{"compound": "ScBi2FeO6", "space_group": "R3", "system": "-1.5% uniaxial strain along [0001]", "method": "DFT-PBEsol", "remark": "not the ground state", "maximum local spin moment [Bohr magnetons]": 3.682, "energy relative to the unstrained structure [meV atom⁻¹]": 1.087, "applied uniaxial stress (σ > 0 for tension) [GPa]": -1.777}
{"compound": "monoclinic ZnMnTe₂", "space_group": "Cm", "method": "WC", "maximum local spin moment [Bohr magnetons]": 4.064}
{"compound": "CoAlF5", "space_group": "Immm", "method": "DFT-PBEsol", "maximum local spin moment [Bohr magnetons]": 2.506}
{"compound": "trigonal MnVOF₅", "space_group": "P3₁", "method": "DFT-r2SCAN", "maximum local spin moment [Bohr magnetons]": 4.510}
{"compound": "hexagonal Cu₃V₂Sb₄", "space_group": "P6₃/mmc", "method": "DFT-PBE", "maximum local spin moment [Bohr magnetons]": 0.000}
{"compound": "VS2", "system": "sheet", "method": "RPBE", "maximum local spin moment [Bohr magnetons]": 0.879}
{"compound": "PdCrO3", "space_group": "C2/c", "method": "PBE+U", "maximum local spin moment [Bohr magnetons]": 2.970}
{"compound": "trigonal MnCl₂", "space_group": "P3̄m1", "method": "rev-vdW-DF2", "remark": "not the ground state", "maximum local spin moment [Bohr magnetons]": 4.435}
{"compound": "tetragonal Rb₃CrBr₆", "space_group": "I4/mmm", "method": "AM05", "maximum local spin moment [Bohr magnetons]": 2.895}
{"compound": "rhombohedral Mg₃FeAlO₆", "space_group": "R3m", "method": "DFT-r2SCAN", "maximum local spin moment [Bohr magnetons]": 4.140}
{"compound": "orthorhombic MnS", "space_group": "Cmc2₁", "method": "r2SCAN0", "maximum local spin moment [Bohr magnetons]": 4.400, "measured": "MnS (α, Fm-3m): ordered moment 5 μB (for Mn, low temperature, neutron diffraction)"}
{"compound": "monoclinic H₄MnO₂Br₂", "space_group": "C2/m", "system": "+3% strain along the [010] axis, no transverse cell relaxation", "method": "DFT-PBEsol", "remark": "not the ground state", "maximum local spin moment [Bohr magnetons]": 4.442, "energy relative to the unstrained structure [meV atom⁻¹]": 1.287, "applied uniaxial stress (σ > 0 for tension) [GPa]": 1.206}